DFT results

[HISS] beta-trisilicon tetranitride, Tiᵢ, net spin moment: 2 μB for charge +2, 3 μB for charge +1 (remark: such values missed their lab check): reorganization energy in charge state +2, from the optimized geometry of charge state +1 = 0.55 eV, Huang–Rhys factor S for relaxation in charge state +2 from the geometry of charge state +1 = 5.7, effective mode energy in charge state +2, one-dimensional +2/+1 configuration coordinate = 84 meV, reorganization energy in charge state +1, from the optimized geometry of charge state +2 = 0.54 eV, Huang–Rhys factor S for relaxation in charge state +1 from the geometry of charge state +2 = 5.6, effective mode energy in charge state +1, one-dimensional +2/+1 configuration coordinate = 82 meV